| Compound | Space group | System | Functional | Average distance between the defect O atom and 2 neighboring Si atoms [Å] | net integrated spin magnetization [μ_B] |
|---|---|---|---|---|---|
| 4H-SiC | P63mc | O on C's site next to P on C's site, 4H polytype, charge +1, C1 symmetry | r2SCAN meta-GGA | 1.681 | 0 |